Calculated properties

the rupture of the Si–O bond of the HSQ model compound SiH(OH)2–OSiH3 by the combined action of HF and H3O⁺ in aqueous media (3 additional explicit water molecules, 1 M preassociated etchant, associative pathway) was studied in ωB97M-V/SMD//B3LYP-D4 (remark: this method missed its lab check), where its relative Gibbs energy of the pre-reactive complex (25 °C, separated reactants as zero) equals 29.7 kJ/mol, its G_rel of the Si–F bond-forming, H-transfer transition state TS1 (25 °C, zero at separated reactants) equals 58.9 kJ/mol, its Gibbs free energy of the first intermediate (adduct) relative to the separated reactants at 25 °C equals 42.7 kJ/mol, its G_rel of the 2nd TS (H transfer, 25 °C, reference: reactants at infinite separation) equals 45.0 kJ/mol, its ΔG(IM2) relative to isolated reactants (adduct, T = 25 °C) equals 35.7 kJ/mol and its free energy of the product complex with respect to the isolated reactants at 25 °C equals 11.3 kJ/mol.
aqueous F⁻ attack on cluster-modeled low-k organosilicate (SiF3-CH3) with Si-C bond rupture (associative pathway, 2 additional explicit waters, etchant concentration 1 mol/L) was studied in ωB97M-V/SMD//B3LYP-D4 (remark: this method missed its lab check), where its relative Gibbs energy of the pre-reactive complex (25 °C, separated reactants as zero) equals 35.4 kJ/mol, its ΔG(separated reactants → intermediate adduct) at 25 °C equals -21.6 kJ/mol, its Gibbs energy of the second transition state relative to the separated reactants (Si-O forms, Si-C breaks and H transfer, 25 °C) equals 108.3 kJ/mol and its free energy of the product complex with respect to the isolated reactants at 25 °C equals -122.3 kJ/mol.
Within LC-ωPBE-D3(BJ)/SMD//B3LYP-D4, Si–Ge bond cleavage in SiH(GeH3)2-GeH3 (a cluster model of SiGe) by OH⁻ in aqueous solution (associative pathway, 3 additional explicit waters, etchant concentration 1 mol/L) (remark: this method missed its lab check) is found to have a relative Gibbs energy of the pre-reactive complex (25 °C, separated reactants as zero) of 33.8 kJ/mol, a Gibbs free energy of the first transition state (Si-O bond formation) relative to the separated reactants at 25 °C of 63.4 kJ/mol, a Gibbs free energy of the first intermediate (adduct) relative to the separated reactants at 25 °C of 45.0 kJ/mol, a relative free energy of the bond-cleaved second intermediate bearing a new group on its center (25 °C, sum of isolated reactants set to zero) of 46.7 kJ/mol, a Gibbs free energy of TS3 (H transfer) relative to the separated reactants at 25 °C of 46.3 kJ/mol and a free energy of the product complex with respect to the isolated reactants at 25 °C of -32.2 kJ/mol.
the aqueous cleavage of the Ga-O bond of Ga(OH)2(H2O)-OGa(OH)2(H2O) (a cluster model of Ga2O3) by HO2⁻ (keeping its O-O bond) (3 further explicit waters, etchant at 1 mol/L, a path on which the metal first binds the new group) was studied in LC-ωPBE-D3(BJ)/SMD//B3LYP-D4 (remark: this method missed its lab check; includes the metal's uptake of water; the metal may hold too few waters; forms with a further bridge, which can be much lower, were left out), where its relative Gibbs energy of the pre-reactive complex (25 °C, separated reactants as zero) equals -49.4 kJ/mol, its Gibbs free energy of the first transition state (Ga-O bond formation) relative to the separated reactants at 25 °C equals -2.9 kJ/mol, its ΔG for forming the first intermediate, with the bond unbroken and a new non-water ligand on the metal, from the separate reactants at 25 °C equals -16.9 kJ/mol, its G_rel of the 2nd TS (H transfer, 25 °C, reference: reactants at infinite separation) equals -17.8 kJ/mol, its free energy of intermediate 2, with the bond unbroken and a new non-aqua ligand on the metal centre, relative to the isolated reactants at 25 °C equals -20.8 kJ/mol and its Gibbs free energy of TS3 (2 H transfers) relative to the separated reactants at 25 °C equals -15.6 kJ/mol.
Si-O bond breaking by F⁻ (aqueous, SiO_xN_y cluster model Si(NHSiH3)2(OH)-OSiH3) (associative pathway, 3 additional explicit waters, etchant concentration 1 mol/L) was studied in ωB97M-V/SMD//B3LYP-D4 (remark: this method missed its lab check), where its relative Gibbs energy of the pre-reactive complex (25 °C, separated reactants as zero) equals 25.5 kJ/mol, its Gibbs free energy of the first transition state (Si-F bond formation) relative to the separated reactants at 25 °C equals 41.2 kJ/mol, its ΔG(separated reactants → intermediate adduct) at 25 °C equals 19.9 kJ/mol, its G(TS2) − G(separated reactants) for the Si–O bond-breaking step at 25 °C equals 68.7 kJ/mol and its free energy of the product complex with respect to the isolated reactants at 25 °C equals 39.7 kJ/mol.
Within LC-ωPBE-D3(BJ)/SMD//B3LYP-D4, the aqueous-phase H2O2 oxidation of the SiF3-Si(SiH3)3 cluster model of Si at its Si-Si bond (extra explicit H2O: 3, etchant: 1 mol/L, reaction type: multistep oxidation) (remark: this method missed its lab check) is found to have a relative Gibbs energy of the pre-reactive complex (25 °C, separated reactants as zero) of 32.9 kJ/mol, a G_rel of the Si–O bond-forming, H-transfer transition state TS1 (25 °C, zero at separated reactants) of 33.2 kJ/mol, a ΔG(separated reactants → intermediate adduct) at 25 °C of 28.8 kJ/mol, a ΔG‡ of TS2 for Si–O formation with Si–Si cleavage, O–O cleavage and H transfer at 25 °C, measured from the separated reactants of 74.5 kJ/mol and a free energy of the product complex with respect to the isolated reactants at 25 °C of -485.5 kJ/mol.
Within r2SCAN-D4/SMD//B3LYP-D4, the aqueous cleavage of the Si-N bond of Si(OH)2-NH in the ring Si(OH)2NH(SiH2NH)3 (a cluster model of silicon nitride) by HF (3 further explicit waters, etchant at 1 mol/L, associative path) (remark: this method missed its lab check) is found to have a relative Gibbs energy of the pre-reactive complex (25 °C, separated reactants as zero) of 20.4 kJ/mol, a Gibbs free energy of the first transition state (Si-F bond formation) relative to the separated reactants at 25 °C of 42.0 kJ/mol, a Gibbs free energy of the first intermediate (adduct) relative to the separated reactants at 25 °C of 1.8 kJ/mol, a ΔG(IM2) relative to isolated reactants (adduct, T = 25 °C) of 0.2 kJ/mol, a G(TS2) − G(separated reactants) for the Si–N bond-breaking step at 25 °C of 8.7 kJ/mol and a free energy of the product complex with respect to the isolated reactants at 25 °C of -39.4 kJ/mol.
the aqueous cleavage of the Si-Si bond of SiH-Si across the dimer of a nine-atom cage cut from Si(100) and capped with H (a cluster model of silicon) by water (3 further explicit waters, in pure water, direct path with no adduct) was studied in ωB97M-V/SMD//B3LYP-D4 (remark: this method missed its lab check), where its relative Gibbs energy of the pre-reactive complex (25 °C, separated reactants as zero) equals 21.5 kJ/mol, its ΔG‡ relative to separated reactants at 25 °C (TS1: Si–O forming, Si–Si breaking, H transfer) equals 96.8 kJ/mol, its G_rel of the intermediate after bond scission and attachment of a new group to the center (25 °C, reference: separated reactants) equals 90.1 kJ/mol, its G(TS2, 2 H transfers) − G(separated reactants) at 25 °C equals 95.3 kJ/mol and its free energy of the product complex with respect to the isolated reactants at 25 °C equals -34.4 kJ/mol.
Within ωB97M-V/C-PCM//B3LYP-D4, the aqueous Ge–Si oxidation reaction between H2SO5 and the GeH2(SiH3)–SiH3 molecular cluster model of SiGe (microsolvated by 3 additional waters, 1 M etchant with its components preassociated, oxidation in a single step) (remark: this method missed its lab check) is found to have a relative Gibbs energy of the pre-reactive complex (25 °C, separated reactants as zero) of 39.2 kJ/mol, a Gibbs energy of the transition state relative to the separated reactants (Ge-O forms, Si-O forms, Ge-Si breaks, O-O breaks and 2 H transfers, 25 °C) of 142.1 kJ/mol and a free energy of the product complex with respect to the isolated reactants at 25 °C of -416.0 kJ/mol.
Within ωB97M-V/SMD//B3LYP-D4, HF2⁻-mediated Si–N bond breaking in the SiF3-NHSi(OH)3 cluster model of silicon nitride in water (associative pathway, 3 additional explicit waters, etchant concentration 1 mol/L) (remark: this method missed its lab check) is found to have a relative Gibbs energy of the pre-reactive complex (25 °C, separated reactants as zero) of 8.1 kJ/mol, a Gibbs free energy of the first intermediate (adduct) relative to the separated reactants at 25 °C of -26.0 kJ/mol, a G_rel of the 2nd TS (H transfer, 25 °C, reference: reactants at infinite separation) of 2.9 kJ/mol, a ΔG(IM2) relative to isolated reactants (adduct, T = 25 °C) of -22.8 kJ/mol, a G_rel of the 3rd TS (Si-O bond-forming step, T = 25 °C, zero at separated reactants) of -14.6 kJ/mol and a free energy of adduct intermediate IM3 with respect to the isolated reactants at 25 °C of -62.8 kJ/mol.
Within ωB97M-V/C-PCM//B3LYP-D4, Si-Br bond cleavage in SiH2(SiH3)-Br (cluster model of halogen-etched Si) by aqueous OH⁻ (direct reaction in 1 M etchant without forming an adduct, 3 extra explicit solvent waters) (remark: this method missed its lab check) is found to have a relative Gibbs energy of the pre-reactive complex (25 °C, separated reactants as zero) of 34.9 kJ/mol and a free energy of the product complex with respect to the isolated reactants at 25 °C of -113.3 kJ/mol.
Within ωB97M-V/C-PCM//B3LYP-D4, the cleavage of the Ti–O bond by HCl in water for the Ti(OH)2F-OTi(OH)3 cluster model of TiO2 (microsolvated by 3 additional H2O, c(preassociated etchant) = 1 mol/L, entering ligand first adds to the metal center) (remark: this method missed its lab check; includes the metal's uptake of water; the metal may hold too few waters; forms with a further bridge, which can be much lower, were left out) is found to have a relative Gibbs energy of the pre-reactive complex (25 °C, separated reactants as zero) of -24.0 kJ/mol, a Gibbs free energy of the first transition state (Ti-Cl bond formation) relative to the separated reactants at 25 °C of 4.7 kJ/mol, a ΔG for forming the first intermediate, with the bond unbroken and a new non-water ligand on the metal, from the separate reactants at 25 °C of -24.2 kJ/mol, a G_rel of the 2nd TS (H transfer, 25 °C, reference: reactants at infinite separation) of 1.4 kJ/mol, a free energy of intermediate 2, with the bond unbroken and a new non-aqua ligand on the metal centre, relative to the isolated reactants at 25 °C of -1.3 kJ/mol and a ΔG(TS3, Ti–O cleavage) vs. separated reactants at 25 °C of 6.1 kJ/mol.
the cleavage of the W–O bond by H2O2 (O–O bond retained) in water for the WO2(OH)-OWO2OH cluster model of WO3 (explicit solvation by 3 further H2O, 1 mol dm⁻³ etchant, mechanism in which the metal first coordinates the new ligand) was studied in PBE0-D3(BJ)/SMD//B3LYP-D4 (remark: this method missed its lab check; includes the metal's uptake of water; the metal may hold too few waters; forms with a further bridge, which can be much lower, were left out), where its relative Gibbs energy of the pre-reactive complex (25 °C, separated reactants as zero) equals -27.0 kJ/mol, its Gibbs free energy of the first transition state (W-O bond formation) relative to the separated reactants at 25 °C equals -2.7 kJ/mol, its ΔG for forming the first intermediate, with the bond unbroken and a new non-water ligand on the metal, from the separate reactants at 25 °C equals -17.9 kJ/mol, its G_rel of the 2nd TS (H transfer, 25 °C, reference: reactants at infinite separation) equals 19.6 kJ/mol, its free energy of intermediate 2, with the bond unbroken and a new non-aqua ligand on the metal centre, relative to the isolated reactants at 25 °C equals 10.9 kJ/mol and its ΔG(TS3, W–O cleavage) vs. separated reactants at 25 °C equals 24.6 kJ/mol.
Within r2SCAN-D4/SMD//B3LYP-D4, Si–O bond breaking in Si(OH)3-OGa(OH)2(H2O) (a cluster representing gallium silicate) via H3O⁺-assisted hydrolysis in water (associative pathway, 3 additional explicit waters, etchant concentration 1 mol/L) (remark: this method missed its lab check; includes the metal's uptake of water; the metal may hold too few waters; forms with a further bridge, which can be much lower, were left out) is found to have a relative Gibbs energy of the pre-reactive complex (25 °C, separated reactants as zero) of -17.8 kJ/mol, a Gibbs free energy of the first intermediate (adduct) relative to the separated reactants at 25 °C of 46.4 kJ/mol, a G_rel of the 2nd TS (H transfer, 25 °C, reference: reactants at infinite separation) of 38.3 kJ/mol, a ΔG(IM2) relative to isolated reactants (adduct, T = 25 °C) of 31.3 kJ/mol, a ΔG(TS3, Si–O cleavage) vs. separated reactants at 25 °C of 37.1 kJ/mol and a free energy of the product complex with respect to the isolated reactants at 25 °C of 1.5 kJ/mol.
the cleavage of the Si–N bond by HF in water for the Si(CH3)2(NH2)-NHSiH3 cluster model of SiCN (associative pathway, 3 additional explicit waters, etchant concentration 1 mol/L) was studied in ωB97M-V/SMD//B3LYP-D4 (remark: this method missed its lab check), where its relative Gibbs energy of the pre-reactive complex (25 °C, separated reactants as zero) equals -8.2 kJ/mol, its Gibbs free energy of the first transition state (Si-F bond formation) relative to the separated reactants at 25 °C equals 7.3 kJ/mol, its Gibbs free energy of the first intermediate (adduct) relative to the separated reactants at 25 °C equals -28.0 kJ/mol, its ΔG(IM2) relative to isolated reactants (adduct, T = 25 °C) equals 27.8 kJ/mol, its relative Gibbs energy of TS3 (Si-N scission and H transfer, 25 °C, separated reactants = 0) equals 30.8 kJ/mol and its free energy of the product complex with respect to the isolated reactants at 25 °C equals -60.3 kJ/mol.
the aqueous cleavage of the Si-Cl bond of Si(OSiH3)(OH)2-Cl (a cluster model of SiO2 with leftover Cl) by water (3 further explicit waters, in pure water, direct path with no adduct) was studied in PBE0-D3(BJ)/SMD//B3LYP-D4 (remark: this method missed its lab check), where its relative Gibbs energy of the pre-reactive complex (25 °C, separated reactants as zero) equals 2.1 kJ/mol, its Gibbs free energy of the transition state (Si–O formation, Si–Cl cleavage and H transfer) relative to the separated reactants at 25 °C equals 43.9 kJ/mol and its free energy of the product complex with respect to the isolated reactants at 25 °C equals -27.1 kJ/mol.